1. amorphous In-Ga mixed oxide with a molar In-to-Ga ratio of 2:1, O atom (bonded to 2 In and 1 Ga at 1.85 to 2.16 Å), defect-free quenched configuration #6: LAK on r2SCAN geometries (remark: such values missed their lab check; a learned potential made the glass) C_Q(¹⁷O) 4.31 MHz